Simulation summary

With r2SCAN meta-GGA, we obtain for monoclinic IrRu2V3 [C2/m, monoclinic] (on the lattice of V3Co2Ir) a mean distance to the nearest neighbour of 2.544 Å and a mean distance from the Ru site to its 12 nearest neighbours of 2.587 Å.